Computed values

Within RPBE on rescaled r²SCAN geometries, an added carbon atom in amorphous TaN (mean over cells, without zero-point energy) (remark: not checked against measurements; the glass itself settled at a site, which makes this unsure; a most stable site has a host atom moved to another place, and a lower one may have been missed; a learned potential made the glass) is found to have an E_sol per atom at the most stable site, diamond reference of -0.86 eV.